DFT (LDA) predicts that neutral v(Sn) (site 2 of 2) in ordered Sn₀.₂₅Ge₀.₇₅ (P3m1) (Sn-rich case, periodic cell with 32 atoms) has a defect formation energy of 0.3 eV. DFT (r2SCAN) gives Li4H8O4I2BrCl (Pm) (remark: doubtful: it includes the strain energy of another functional's geometry) an energy of formation of -1.3 eV/atom. DFT (PBE) gives ordered Ge₀.₁₂₅Si₀.₈₇₅ (R3) a theoretical band gap of 0.0 eV. rev-vdW-DF2 gives a sheet of CrSBr (Pmmn) (2 layers) an electron affinity of 5.5 eV.